Calculated properties

Calculations on CH2CH(O)CHCH(ads) → CH2CHO(ads) + C2H2(ads) on Mo(110) with rev-vdW-DF2 (remark: this method missed its lab check; the barrier may be too low, as DFT didn't follow the whole path) yield a forward barrier Ea,fwd, referenced to the adsorbed reactant of 0.33 eV.